| formula | symmetry | theory | remark | energy of mixing ΔE_mix (reference states: Nb₂Pt₃ and Nb₂Pd₃, both in space group I4/mmm) [meV atom⁻¹] |
|---|---|---|---|---|
| Nb2Pd2Pt | Cmcm | MS-B86bl | doubtful: it includes the strain energy of another functional's geometry | 18.75 |